First-principles data

DSH predicts that InSe (C2/m) (+1.5% biaxial strain in the (100) plane) has a calculated band gap E_g of 1.95 eV. In experiments on unstrained InSe (hexagonal), the band gap is 1.32 eV (30 K).

HSE06+D3 gives InSiS3 (P-31m, #162) (+1% biaxial strain in the (0001) plane, other dimensions held) a calculated band gap E_g of 2.23 eV.